First-principles data

Calculations on C16H36Ag2N8O8 in P-1, No. 2 with r2SCAN+rVV10 yield a volume per atom of 8.0 Å³/atom.

With r2SCAN+rVV10, we obtain for CuInCrTe3 in P21/m an average net Bader charge per Cu atom of 0.18 e, an average net Bader charge per In atom of 0.66 e, an average net Bader charge per Cr atom of 0.99 e and an average net Bader charge per Te atom of -0.61 e.